Calculated properties

crystal & symmetry & system & functional & remark & result \\
\hline
the gas-phase dissociative electron attachment e⁻ + Si(tBu)Cl2 → Si(tBu)Cl⁻ + Cl & - & - & PBE0-D3(BJ)//ωB97X-D3(BJ) & not checked against measurements & 0 K thermochemical limit for the reaction 2.51 eV \\
α-AlF3(01-12) at its fivefold site & - & reaction Al* + 3 F* + HCOOH(g) → Al vacancy + AlF2(HCOO)(g) + HF(g) at a top Al atom (originally bonded to 5 F), 1.92 nm² cell & ωB97M-V//r2SCAN+rVV10 & r2SCAN+rVV10 missed its lab check on which materials etch & overall reaction energy per removed atom 5.13 eV \\
hexagonal La2O3 & P-3m1 & Cr on La's site, in the growth that favours it most, with chemical potentials relative to the elements of -4.63 eV for Cr and -7.05 eV for La & r2SCAN with HSE06 band edges & not checked against measurements & formation energy E$_f$ of the defect with charge -3 for a Fermi level at the top of the valence band 15.15 eV; formation energy with the Fermi level at midgap 2.05 eV \\
am-InGaZnO$_4$ & - & O atom (bonded to 2 In and 1 Ga at 1.90 to 2.12 Å), defect-free quenched configuration #4 & LAK on r2SCAN geometries & such values missed their lab check; a learned potential made the glass & ¹⁷O quadrupolar coupling constant C_Q 4.89 MHz \\
clean Ru(0001) & - & tetrakis(dimethylamido)titanium adsorbed on a full inhibitor layer of acetylacetone (enol) (bound by Hacac → C5H7O2* + ½ H2; 2.5 per nm²), less one molecule per cell,, 1.57 nm² supercell & transition-state theory on r2SCAN+rVV10 & not checked against measurements; with estimated vibrations & Arrhenius activation energy for molecular desorption (250 °C) 0.88 eV; log10 of the attempt frequency for molecular desorption in s⁻¹ at 250 °C 18.8; base-10 logarithm of the rate constant for desorption of the intact molecule in s⁻¹ at 150 °C 8.3; base-10 logarithm of the rate constant for desorption of the intact molecule in s⁻¹ at 250 °C 10.3; base-10 logarithm of the rate constant for desorption of the intact molecule in s⁻¹ at 350 °C 11.7 \\
CH$_3$CCH(ads) → CH$_2$CCH(ads) + H(ads) on Si-terminated TaSi$_2$(10-12) & - & - & harmonic transition-state theory on r2SCAN+rVV10//rev-vdW-DF2 & the same calculation in rev-vdW-DF2 missed its lab check on barriers; the surface itself rearranges & log10 of the reverse rate constant in s⁻¹ at 300 °C, per site at unit coverages 7.8 \\
a-TiO$_2$ with a surface OH coverage of 4.1 per nm² & - & reaction O-H* + MoCl5 → O-MoCl4* + HCl at a full inhibitor layer of (dimethylamino)trimethylsilane (bound by SiMe3(NMe2) + H* → SiC3H9* + C2H7N; 3.4 per nm²), less one molecule per cell,, 1.46 nm² supercell & r2SCAN+rVV10 & one patch of a glass that a learned potential made & TS bond length of the reacting H–Cl pair 1.46 angstrom; TS bond length of the reacting Mo–O pair 1.92 angstrom; TS bond length of the reacting O–H pair 1.31 angstrom; TS bond length of the reacting Mo–Cl pair 2.70 angstrom \\
SiCl$_2$CH$_2$CHCH$_2$ adsorbed on the Si-terminated CoSi$_2$(111) surface & - & - & optB88-vdW//rev-vdW-DF2 & the same calculation in rev-vdW-DF2 missed its lab check & energy of formation from CH$_4$(g), SiH$_4$(g), HCl(g) and H$_2$(g) -0.14 eV \\
Te-substitutional Pd in freestanding ML 2H-MoTe$_2$ & - & - & HSE06 & a hybrid suits the metal reservoir poorly; a lower bound, as the guest's own compounds aren't counted; not checked against measurements & defect formation energy in the neutral charge state, Mo-rich limit, bulk fcc Pd as the Pd reservoir 1.43 eV; defect formation energy in the neutral charge state, Te-rich limit, bulk fcc Pd as the Pd reservoir 1.93 eV \\
AbA BaB-stacked van der Waals heterostructure of monolayer MoSSe (S-Mo-Se, S side down) on monolayer MoSe$_2$ & - & stacking notation starts at the bottom, capitals mark anions, common in-plane lattice imposed on the layers & LDA & not checked against measurements & distance from the top atomic plane of the lower layer to the bottom atomic plane of the upper layer 2.975 angstrom; electrostatic potential of the top vacuum region relative to the bottom one 590.9 mV; interlayer shear mode frequency in the rigid-layer approximation 20.9 cm⁻¹; out-of-plane rigid-layer mode frequency 34.5 cm⁻¹ \\
low quartz (SiO$_2$) & - & pair made of a vacancy on the oxygen sublattice and a hydrogen interstitial defect, lowest-energy structure taken separately for each charge & DD-r2SCAN & not checked against measurements & lowest principal elastic dipole moment at charge -1 and E$_F$ = E$_v$ (positive sign: defect expands the lattice) -3.7 eV; intermediate principal value of the force dipole tensor (elastic dipole, positive for dilation of the crystal) in the -1 charge state, E$_F$ at the valence band top -2.5 eV; highest principal component of the elastic dipole tensor, P$_{max}$ (charge state -1, Fermi level at the valence band maximum, positive for expansion of the host) 4.2 eV \\
hexagonal BN & - & nitrogen antisite on the boron site, at the measured lattice, charge 0, atom: N with 3 N at 1.48 Å, part of the defect & PBEsol ΔSCF on r2SCAN geometries & such values missed their lab check & N 1s core-level binding energy shift from the defect-free crystal 3.58 eV \\
Si(100)-(2×1), with one H on each dimer atom & - & O atom (in C8H11O2Si; bonded to C and Si; one of 2 alike) of the adsorbed product of the step Si-H* + SiPh(OMe)3 → Si-SiPh(OMe)2* + MeOH, coverage 0.85 per nm² & HSE06 ΔSCF on r2SCAN+rVV10 geometries & its lab check passed, but had no case like this; the product may have lower forms & O 1s binding energy (referenced to the vacuum level of the adsorbate-free surface, calibrated to one measured line) 536.73 eV \\
hafnon (HfSiO$_4$) & - & boron dopant on a silicon site, charge 0, spin 1/2, about Cs symmetry, nucleus: Hf with 8 O at 2.12 to 2.31 Å, 4.42 Å from the atom with the most spin & PBEsol on HSE06 geometries & the isotropic part lacks core polarization & isotropic component of the ¹⁷⁷Hf hyperfine tensor -2.76 MHz; ¹⁷⁷Hf dipolar HFC A$_{dip}$ (A∥ = A$_{iso}$ + 2A_dip) -0.11 MHz \\
gas-phase reaction [InCl2(NEt2)]2 → 2 InCl2(NEt2) & - & - & PBE0-D3(BJ) & not checked against measurements & ΔH$_{diss}$ at 298 K 247.3 kJ mol⁻¹; entropy of reaction at 298 K and 1 bar 252 J/(mol K) \\
gas-phase reaction Al(C2H5)2(EtCp) → AlH(C2H5)(EtCp) + C2H4 & - & - & r2SCAN+rVV10//PBE0-D3(BJ) & the same calculation in ωB97M-V missed its lab check & ΔH$_r$(T = 298 K) 121.4 kJ mol⁻¹ \\
Si(CH$_3$)$_3$(OC(CH$_3$)(CHC(CH$_3$)(O)))* on Mo(110) & - & - & r2SCAN+rVV10//rev-vdW-DF2 & the same calculation in rev-vdW-DF2 missed its lab check & adsorption energy, with more negative values meaning stronger binding -3.76 eV; energy of formation from CH$_4$(g), H$_2$O(g), SiH$_4$(g) and H$_2$(g) 2.68 eV \\
amorphous In-Ga-Zn-O (In:Ga:Zn = 4:2:3) & - & O atom (bonded to 2 In and 2 Ga; 3.05 Å from the defect) at an O vacancy holding two H (charge +2; as one H on metal and a hydroxyl; the missing O was bonded to 3 In and 1 Zn; nearest metals In at 2.0 Å, Zn at 2.1 Å, In at 2.3 Å, In at 2.7 Å and Ga at 3.1 Å) & HSE06 on r2SCAN geometries & such values missed their lab check; a learned potential made the glass & ¹⁷O quadrupolar coupling constant C_Q -2.12 MHz \\
a shorted capacitor of tetragonal (P4mm) PbTiO3 (001) between Pd(001) electrodes & - & 17 cation planes thick, ending in PbO, fcc Pd strained to fit the film, abrupt single-domain model & LDA on r2SCAN+rVV10 geometries & not checked against measurements & out-of-plane E-field in the film (negative if depolarizing) -2.1 MV/cm \\
bare monoclinic-phase ZrO$_2$ (-111) substrate & - & surface Zr atom (bonded to 6 O, and to F of the adsorbate; 0.8 Å below the adsorbate-free surface's top heavy atom; one of 2 alike) beside reacted hexafluorobutadiene (split into C4F4 (on O and Zr) and 2 × F (on Zr)), 0.75 nm⁻² coverage & r2SCAN on r2SCAN+rVV10 geometries & other products may be lower & atoms-in-molecules (AIM) charge on Zr in the ground state 2.70 e; Bader charge of Zr with the core hole (hole charge included) 2.77 e; spread of the Zr 3d5/2 initial-state shifts across like atoms (highest minus lowest) 0.24 eV \\
ligand exchange [Mo(H$_2$O)$_6$]³⁺ + Cl⁻ → [MoCl(H$_2$O)$_5$]²⁺ + H$_2$O in water & - & - & PBE0-D3(BJ)/SMD//B3LYP-D4 with 12 explicit outer waters & the same calculation in ωB97M-V/SMD missed its lab check; the method's mean absolute error on like measurements is 2.2 log units & log10 of the stability constant at 25 °C 2.2 \\
hydroxylated monoclinic HfO2(-111), with 2.3 terminal OH and 2.3 bridging OH per nm² & - & O atom (bonded to H and C, and to Hf of the surface; donating an H bond to O) of intact adsorbed EtOH, coverage 0.76 per nm² & HSE06 ΔSCF on r2SCAN+rVV10 geometries & not checked against measurements & core-level O 1s binding-energy shift (relative to O bonded to H and C in gaseous EtOH) -0.93 eV \\
K in place of Li at the 180° domain wall on (11-20) in R3c LiNbO3 & - & the Y wall, charge 0, defect at (0.25, 0.25, 0.25) of the non-polar parent's rhombohedral cell, one defect per 82 Å² of wall & r2SCAN+rVV10 & - & shortest K bond length at the most stable site at the domain wall 2.32 angstrom; Bader charge on K at the lowest-energy domain-wall site 0.79 e; shortest K bond length in the preferred domain 2.31 angstrom; Bader charge of K in its preferred domain 0.79 e \\
6-atom Ni nucleus on a substrate-free MoS$_2$ monolayer with one S vacancy for every 16 top S sites & - & most favorable adsorption geometry found, cluster unreacted with the surface & rev-vdW-DF2 & the same calculation in r2SCAN+rVV10 missed its lab check; each separated part has a vacancy of its own & average adatom–adatom binding energy per atom of the cluster, isolated-adatom reference (positive = attractive) -0.59 eV; dissociation energy into adsorbed 4-atom and 2-atom clusters -0.14 eV; dissociation energy into adsorbed 3-atom and 3-atom clusters -1.05 eV \\
amorphous AlN & - & one Ne atom, at one cell's lowest site, centred 2.47 Å from the nearest atom of the undisturbed glass, closest contact Ne to Al 2.52 Å & PBE0-D3(BJ) on r2SCAN+rVV10 geometries & not checked against measurements; a learned potential made the glass & solution energy E$_{sol}$ (gas-phase reference, negative = bound) 0.50 eV \\
binding of HF to [MoO$_4$]²⁻ in water to give [MoO$_3$F(OH)]²⁻ & - & - & ωB97M-V/SMD//B3LYP-D4 with no outer waters & not checked against measurements, and ωB97M-V/SMD's mean absolute error on binding constants is 8.1 log units & logarithmic equilibrium constant log K at 25 °C 2.0; ΔG°_rxn(25 °C) -11.5 kJ mol⁻¹ \\
formation of Mo(NH)* and H$_2$O* from Mo(H$_2$O)(NH)* on the Mo/N-terminated (001) facet of β-phase Mo$_2$N & - & - & optB88-vdW//rev-vdW-DF2 & this method puts whole depositions too far uphill; the program warned about an electronic state & reaction energy with each species adsorbed separately 0.31 eV \\
substitutional defect Si_Hf in an unsupported 1T-HfS$_2$ sheet one monolayer thick & - & - & HSE06 & not checked against measurements & formation energy when neutral (from diamond-structure Si and hcp Hf) 4.33 eV \\
clean W(100) & - & one impact of a neutral 15 eV He atom, incidence along the surface normal, impact parameter 0.46 Å with respect to first-layer W and 1.80 Å with respect to W at 1.5 Å depth, surface temperature 0 K, depth counted downward from the top host atom & r2SCAN molecular dynamics & one trajectory, not a mean & projectile depth position (t = 0.5 fs) -3.47 angstrom; projectile depth position (t = 2.9 fs) -2.82 angstrom; projectile depth position (t = 5.3 fs) -2.17 angstrom; projectile depth position (t = 7.8 fs) -1.52 angstrom; projectile depth position (t = 10.5 fs) -1.00 angstrom; projectile depth position (t = 11.9 fs) -1.02 angstrom \\
amorphous In-Ga-Zn-O (In:Ga:Zn = 4:1:1) & - & O atom (neighbours In at 2.13 Å (which has 5 O), In at 2.22 Å (5 O), In at 2.29 Å (5 O), In at 2.32 Å (5 O); 2.49 Å from the defect) at an O vacancy (charge +1; the missing O was bonded to 2 In and 1 Ga; nearest metals In at 1.9 Å, In at 2.0 Å, Ga at 2.8 Å, In at 3.2 Å and In at 4.0 Å) & HSE06 on r2SCAN geometries & a learned potential made the glass; it may ionize in a larger cell; this form is never the stable one in HSE06 & s contribution to the local spin moment in the PAW sphere 0.008 electrons; p-projected spin density integrated over the atomic PAW sphere 0.033 electrons \\
the reaction IrCl(CO)3(g) + 1/4 [AlH(CH3)2]2(g) → Ir(s) + 1/2 Al(CH3)Cl2(g) + 3 CO(g) + 1/2 CH4(g) & - & - & optB88-vdW//rev-vdW-DF2 & this method missed its lab check, putting depositions too far uphill & reaction energy without zero-point or thermal corrections 0.67 eV; reaction free energy ΔG(T = 200 °C, p$_i$ = 1 bar for each gas) -1.22 eV; reaction free energy ΔG(T = 300 °C, p$_i$ = 1 bar for each gas) -1.58 eV; reaction free energy ΔG(T = 400 °C, p$_i$ = 1 bar for each gas) -1.94 eV \\
D022 VNi$_3$ & I4/mmm & orientation-averaged, single crystal, diffuse surface scattering (p = 0) & RPBE + a Boltzmann size-effect model & not checked against measurements; its bulk resistivity comes from a calculation that missed its lab check & thin-film resistivity at 295 K and 5 nm thickness 28.0 micro-ohm cm; thin-film resistivity at 295 K and 10 nm thickness 21.9 micro-ohm cm; thin-film resistivity at 295 K and 20 nm thickness 18.7 micro-ohm cm; thin-film resistivity at 295 K and 50 nm thickness 16.8 micro-ohm cm \\